Simulation summary

At the DFT-r2SCAN level, the (Si$_{B}$–C$_{B}$) defect complex in hexagonal BN (0 charge state, lattice parameters fixed at experimental values) (remark: such values missed their lab check) shows an initial-state chemical shift of the nitrogen 1s binding energy for one atom 0.8 Å from the centre of the defect, referenced to the perfect lattice of 0.93 eV, an initial-state chemical shift of the nitrogen 1s binding energy for one atom 1.9 Å from the centre of the defect, referenced to the perfect lattice of 1.60 eV, an initial-state chemical shift of the nitrogen 1s binding energy for one atom 2.0 Å from the centre of the defect, referenced to the perfect lattice of -0.81 eV, an initial-state chemical shift of the nitrogen 1s binding energy for one atom 2.6 Å from the centre of the defect, referenced to the perfect lattice of 1.65 eV, an initial-state chemical shift of the nitrogen 1s binding energy for one atom 2.7 Å from the centre of the defect, referenced to the perfect lattice of -0.91 eV and an initial-state chemical shift of the nitrogen 1s binding energy for one atom 4.0 Å from the centre of the defect, referenced to the perfect lattice of 0.37 eV.
At the DFT-r2SCAN level, K$_{Ga}$ in alpha-GaN (q = -2) (remark: such values missed their lab check) shows a mean N 1s BE shift vs. defect-free bulk in the initial-state approximation (3 atoms 2.4 Å from the defect centre, lower-valued of 2 groups at this distance) of -2.19 eV, an initial-state N 1s core-level binding energy shift relative to the pristine crystal for an atom 2.4 Å from the defect center (higher value of 2 inequivalent site types at that distance) of -2.05 eV and an initial-state chemical shift of the nitrogen 1s binding energy for one atom 3.2 Å from the centre of the defect, referenced to the perfect lattice of -0.55 eV.